DFT results

Within DFT-PBEsol, Sr2PdIn2Sn4 (space group No. 139) is found to have an elastic constant C33 of 72.32 GPa, an elastic constant C44 of 8.86 GPa, a Poisson's ratio (Hill average) of 0.408, a longitudinal speed of sound in a polycrystal of 3.116 km/s, a transverse speed of sound in a polycrystal of 1.230 km/s and an elastic Debye temperature of 139.3 K.